ClI₂Lu (P2₁/m, no. 11) by r2SCAN+rVV10 (remark: doubtful) -> hole mass (harmonic mean over directions) 2.034 m_e
BaCaOS (P63mc) by AK13 (remark: doubtful) -> hole mass (harmonic mean over directions) 4.747 m_e